Calculated properties

Within r²SCAN+rVV10, the reaction W-O + HBr → W-Br + H-O of one molecule with one W-O bond in vitreous WO3 (TS structure for a 1.91 Å scissile bond chosen as representative, where the attacked tungsten has 5 O ligands and the leaving oxygen binds 2 W at 108° to the bond) (remark: a learned potential made the glass; its cells are open ones, with large voids; the attacked bond doesn't fully break) is found to have an imaginary-mode wavenumber with the rest of the host held rigid of 721 1/cm, a d(W–O) between the attacked and leaving atoms of 2.00 angstrom, a W···Br separation of the attacked centre and the guest molecule's Br of 2.89 angstrom, a d(Br_molecule–H_transferred) of 1.62 angstrom and an internuclear distance r from the migrating H to the leaving-group O of 1.37 angstrom.
Within r²SCAN+rVV10, the reaction Si-O + NH3 → Si-NH2 + H-O of one molecule with one Si-O bond in vitreous ZrSiO4 (TS structure for a 1.64 Å scissile bond chosen as representative, where the attacked silicon has 4 O ligands and the leaving oxygen binds 2 Si at 120° to the bond) (remark: a learned potential made the glass; other bonds change too; the highest of 2 saddles) is found to have an imaginary-mode wavenumber with the rest of the host held rigid of 307 1/cm, a d(Si–O) between the attacked and leaving atoms of 1.87 angstrom, a Si···N separation of the attacked centre and the guest molecule's N of 1.81 angstrom, a d(N_molecule–H_transferred) of 1.74 angstrom and an internuclear distance r from the migrating H to the leaving-group O of 1.03 angstrom.